DFT results

rev-vdW-DF2 predicts that MoH* + * → Mo* + H* on Mo(110), with * a surface site (remark: this method missed its lab check) has an activation barrier from the adsorbed reactant of 0.13 eV. rev-vdW-DF2 predicts that the reaction cyclo[C(C(CH2)(CH3))CHCHC(CH3)CHCH]* → cyclo[C(C(CH2)2)CHCHC(CH3)CHCH]* + H* on Ru(10-15) (remark: this method missed its lab check) has an activation barrier from the adsorbed reactant of 0.37 eV and an energy of the transition state relative to the gas-phase reactant of -3.64 eV. optB88-vdW//rev-vdW-DF2 predicts that the reaction Ti(N(CH3)2)2Cl* → Ti(N(CH3)2)Cl* + N(CH3)2* on Si-terminated C49-TiSi2(021) (axes a < c < b) (remark: the same calculation in rev-vdW-DF2 missed its lab check) has an activation barrier from the adsorbed reactant of 0.10 eV. optB88-vdW//rev-vdW-DF2 gives the reaction AlH3(N(CH3)3)* → AlH3* + N(CH3)3* on Ir(111) precovered with 11.6 Al per nm² (1.03 nm² cell) (remark: the same calculation in rev-vdW-DF2 missed its lab check on clean surfaces' barriers; the surface itself rearranges; an adsorbed state may be short-lived; the barrier may be too high, as the path starts above the reactants' lowest state; the saddle has no imaginary mode on a rigid slab; the search may have missed a lower arrangement of the layer) an activation barrier from the adsorbed reactant of 0.46 eV. RPBE//rev-vdW-DF2 predicts that surface decomposition of CH$_{3}$C(O)CC(CH$_{3}$)O* to CH$_{3}$CCC(CH$_{3}$)O* + O* on the Al termination of RuAl(100) has an activation barrier from the adsorbed reactant of 1.41 eV. optB88-vdW//rev-vdW-DF2 predicts that the elementary step CH$_{3}$CHCH$_{2}$* → CH$_{3}$CCH$_{2}$* + H* on the N-terminated (10$\bar{1}$1) surface of ε-phase TaN (remark: the same calculation in rev-vdW-DF2 missed its lab check) has an activation barrier from the adsorbed reactant of 0.77 eV and an energy of the transition state relative to the gas-phase reactant of -1.28 eV. RPBE//rev-vdW-DF2 gives the reaction Mo(OH)* → Mo* + OH* on Mo/Si-terminated tetragonal MoSi2(110) an activation barrier from the adsorbed reactant of 1.17 eV. rev-vdW-DF2 predicts that the reaction Si2H6* → 2 SiH3* on Si-terminated NiSi2(111) precovered with 3.3 acac per nm² (1.54 nm² cell, acac: acetylacetonate) (remark: this method missed its lab check on clean surfaces' barriers) has an activation barrier from the adsorbed reactant of 1.31 eV, a reverse activation barrier from the separately adsorbed products of 2.06 eV and an energy of the transition state relative to the gas-phase reactant of 1.01 eV. RPBE//rev-vdW-DF2 predicts that Al(CH$_{3}$)$_{3}$Cl(a) → Al(CH$_{3}$)$_{3}$(a) + Cl(a) on the Rh(211) facet (remark: a pose with a barely broken bond is lower; the saddle is mainly another motion than the bond's breaking; further bonds break past the saddle) has an activation barrier from the adsorbed reactant of 0.06 eV. optB88-vdW//rev-vdW-DF2 gives the dissociation of SiHI* into SiI* and H* on the Si-terminated TiSi(210) surface (lattice parameters b < c < a) (remark: the same calculation in rev-vdW-DF2 missed its lab check) an activation barrier from the adsorbed reactant of 0.47 eV.